DFT results

## rhombohedral ordered In0.8Al0.2P (R3m), -2% [0001] uniaxial strain
vdW-DF-cx results
effective mass of electrons: 0.09 m₀

## monoclinic ordered In0.5Al0.5N (Cm)
LAK results
effective mass of electrons: 0.22 m₀

## Br2HfN2Zr, 2D form
PBE results
effective mass of electrons: 0.60 m₀

## orthorhombic Ca2K3O6Sb (Fddd)
PBEsol results
effective mass of electrons: 0.44 m₀

## trigonal MgO6Zn5 (P3m1)
PBE results
effective mass of electrons: 0.18 m₀

## monoclinic O7ScSi2Y (C2), (001) in-plane biaxial strain of +3.6%, no out-of-plane cell relaxation
r2SCAN results
effective mass of electrons: 2.31 m₀

## monoclinic Ge6Si5Sn (Cm)
GFN1-xTB (tight binding) results
remark: doubtful: the gap is so narrow that the bands may be inverted
effective mass of electrons: 0.30 m₀

## rhombohedral In2N8Sc5Y (R3m), +1.5% [11-20] uniaxial strain
PBE results
remark: doubtful
effective mass of electrons: 0.46 m₀